Calculated properties

crystal; symmetry; case; method; remark; result
Ti2NbC2; C2/c; -; r2SCAN; -; "electron-phonon coupling constant λ 0.394; electrons' mean free path at 300 K 5.650 nm"
tetragonal SrPtAl3; I4mm; -; PET-OMAD-S (machine-learned potential); -; lowest optical phonon at the zone centre (negative if imaginary) 95.25 cm⁻¹
cubic Ba2CaSeO6; Fm-3m; -; r2SCAN; -; "highest zone-centre vibration of the computed cell 712.7 cm⁻¹; energy of mixing from Ba3SeO6 and Ca3SeO6 in the R-3 structure -111.4 meV/atom"
hexagonal Sc2AsSe; P63/mmc; constrained to the Sc2AsTe lattice; r2SCAN; -; "mean distance to the nearest neighbour 2.797 Å; mean distance from the Se site to its 6 nearest neighbours 2.927 Å"
Al5As4Sb; I-4; -; MGGAC; doubtful; electron effective mass 0.33 m_e
monoclinic Ti2Mo2C3; C2/m; -; r2SCAN; -; density of states within about 0.2 eV of the Fermi level 0.361 states/eV per atom
rhombohedral NiB4; R-3m; -; r2SCAN; -; density of states within about 0.2 eV of the Fermi level 0.159 states/eV per atom
orthorhombic SrPtGe3; Fmm2; -; PBEsol; -; volume 20.2 Å³/atom
tetragonal Ti2Au; I4/mmm; -; PBEsol; without LO-TO splitting; highest zone-center phonon 307 cm-1
trigonal BaMgAu2Al2; P-3m1; -; PBEsol; -; "lowest optical phonon at the zone centre (negative if imaginary) 59.39 cm⁻¹; resistivity from phonons at 300 K (in the basal plane) 11.32 μΩ cm; resistivity from phonons at 300 K (along c) 356.4 μΩ cm; electron-phonon coupling constant λ 0.392; electrons' mean free path at 300 K 9.603 nm"
MgCdZn2S4; I-42m; -; r²SCAN+rVV10; doubtful: it includes the strain energy of another functional's geometry; formation energy -1.13 eV/atom
monoclinic CrCuTe4; P2/m; -1.5% isotropic strain within the (100) plane; r²SCAN+rVV10; -; volume 25.6 Å³/atom
orthorhombic TaW2; Cmmm; -; WC; doubtful: it includes the strain energy of another functional's geometry; formation energy -0.10 eV/atom
monoclinic Sr2PbGe3Sb3As; Cm; -; LAK; doubtful: it includes the strain energy of another functional's geometry; formation energy -0.28 eV/atom
cubic perovskite BaMoO3; Pm-3m; -3% [111] uniaxial strain, lateral dimensions fixed; HSE12s+SOC; -; "density of states within about 0.2 eV of the Fermi level 0.310 states/eV per atom; energy relative to the unstrained cell 11.98 meV/atom; uniaxial stress, positive in tension -10.37 GPa"
tetragonal SrNi2Si2; I4/mmm; -; PBEsol+DMFT; -; "largest lasting moment of a d shell in the paramagnet 0.058 μB; largest instantaneous moment of a d shell 0.970 μB; mass enhancement of the quasiparticles 1.151"